Within LAK on r²SCAN geometries, an O atom (bonded to 2 In and 2 Zn; 3.98 Å from the defect) at interstitial H (charge +1; as a hydroxyl; nearest metals Ga at 2.4 Å, Zn at 2.5 Å, Zn at 2.6 Å, In at 2.9 Å and Zn at 2.9 Å) in a-InGaZnO$_4$ (cooling rate 270 K/ps) (remark: such values missed their lab check; a learned potential made the glass; includes a lasting rearrangement of the glass) is found to have a NQCC C_Q for ¹⁷O of 2.09 MHz.
An O atom (bonded to 4 In at 2.10 to 2.25 Å) in amorphous In-Ga-Zn-O (In:Ga:Zn = 10:1:1) (defect-free quenched configuration #2) was studied in r2SCAN (remark: such values missed their lab check; a learned potential made the glass), where its NQCC C_Q for ¹⁷O equals 1.96 MHz and its electric-field-gradient (EFG) asymmetry η equals 0.36.
An O atom (neighbours Zn at 1.90 Å (which has 4 O), In at 2.13 Å (5 O), In at 2.15 Å (6 O); 2.57 Å from the defect) at interstitial H (charge -1; as H on metal; nearest metals Zn at 1.6 Å, In at 2.1 Å, In at 2.9 Å, In at 3.0 Å and In at 3.1 Å) in amorphous In-Ga-Zn-O (In:Ga:Zn = 4:2:3) was studied in r2SCAN (remark: such values missed their lab check; a learned potential made the glass; usually not the lowest form at this charge), where its NQCC C_Q for ¹⁷O equals 4.56 MHz and its electric-field-gradient (EFG) asymmetry η equals 0.67.
Within LAK on r²SCAN geometries, an O atom (bonded to 3 Ga; 3.17 Å from the defect) at interstitial H (charge +1; as a hydroxyl; nearest metals In at 2.4 Å, Ga at 2.5 Å, In at 2.6 Å, Ga at 3.0 Å and Ga at 3.4 Å) in amorphous In-Ga-O with In:Ga = 1:5 (remark: such values missed their lab check; a learned potential made the glass) is found to have a NQCC C_Q for ¹⁷O of 5.75 MHz.
Within r2SCAN, an O atom (bonded to 2 In and 1 Ga; 2.24 Å from the defect) at an O vacancy holding one H (charge +1; as H on metal; the missing O was bonded to 2 In, 1 Ga and 1 Zn; nearest metals Ga at 1.8 Å, In at 2.1 Å, Zn at 2.5 Å, In at 2.5 Å and In at 3.6 Å) in amorphous In-Ga-Zn-O (In:Ga:Zn = 2:3:1) (remark: such values missed their lab check; a learned potential made the glass) is found to have a NQCC C_Q for ¹⁷O of 5.59 MHz and an electric-field-gradient (EFG) asymmetry η of 0.20.
An O atom (bonded to 2 In and 2 Zn; to 2 In and 1 Zn without the defect; 3.69 Å from the defect) at an O vacancy holding two H (charge +2; as one H on metal and a hydroxyl; the missing O was bonded to 2 In and 2 Zn; nearest metals In at 2.0 Å, Zn at 2.5 Å, In at 2.8 Å, Zn at 3.1 Å and Zn at 3.5 Å) in amorphous In-Ga-Zn-O (In:Ga:Zn = 1:1:2) was studied in r2SCAN (remark: such values missed their lab check; a learned potential made the glass), where its NQCC C_Q for ¹⁷O equals 2.41 MHz and its electric-field-gradient (EFG) asymmetry η equals 0.78.
An O atom (bonded to 2 Ga and 1 Zn at 1.84 to 1.92 Å) (the higher in coupling of 2 such) in amorphous In-Ga-Zn-O (In:Ga:Zn = 1:3:2) (defect-free quenched configuration #5) was studied in LAK on r²SCAN geometries (remark: such values missed their lab check; a learned potential made the glass), where its NQCC C_Q for ¹⁷O equals 4.51 MHz.
Within r2SCAN, an O atom (bonded to 1 In and 2 Ga at 1.84 to 2.06 Å) in amorphous In-Ga-Zn-O (In:Ga:Zn = 3:1:1) (defect-free quenched configuration #4) (remark: such values missed their lab check; a learned potential made the glass) is found to have a NQCC C_Q for ¹⁷O of 6.07 MHz and an electric-field-gradient (EFG) asymmetry η of 0.44.
Within LAK on r²SCAN geometries, an O atom (bonded to 3 In and 1 Zn; 2.79 Å from the defect) at an O vacancy holding one H (charge +1; as H on metal; the missing O was bonded to 3 In and 1 Zn; nearest metals Zn at 1.9 Å, In at 2.2 Å, In at 2.6 Å, In at 2.7 Å and Zn at 2.7 Å) in amorphous In-Zn-O with In:Zn = 1:1 (remark: such values missed their lab check; a learned potential made the glass) is found to have a NQCC C_Q for ¹⁷O of 2.75 MHz.
Within r²SCAN with semicore states, an O atom (bonded to 1 In and 2 Ga at 1.84 to 2.16 Å) in amorphous In-Ga-O with In:Ga = 3:1 (defect-free quenched configuration #2) (remark: such values missed their lab check; a learned potential made the glass) is found to have a NQCC C_Q for ¹⁷O of 5.34 MHz.
Within HSE06 on r²SCAN geometries, an O atom (bonded to 2 Ga and 1 Zn; 2.82 Å from the defect) at an O vacancy (charge 0; the missing O was bonded to 3 Ga; nearest metals Ga at 1.5 Å, Ga at 1.9 Å, Ga at 2.5 Å, Ga at 3.1 Å and Ga at 3.5 Å) in amorphous Ga-Zn-O with Ga:Zn = 5:1 (remark: such values missed their lab check; a learned potential made the glass) is found to have a NQCC C_Q for ¹⁷O of 5.26 MHz.
Within r2SCAN, an O atom (bonded to 1 In and 3 Zn; 2.82 Å from the defect) at an O vacancy holding two H (charge 0; as two H on metals; the missing O was bonded to 1 In, 1 Ga and 1 Zn; nearest metals Zn at 1.5 Å, Ga at 2.0 Å, In at 2.2 Å, Ga at 2.8 Å and Zn at 3.7 Å) in amorphous In-Ga-Zn-O (In:Ga:Zn = 2:1:1) (remark: such values missed their lab check; a learned potential made the glass) is found to have a NQCC C_Q for ¹⁷O of -2.20 MHz and an electric-field-gradient (EFG) asymmetry η of 0.57.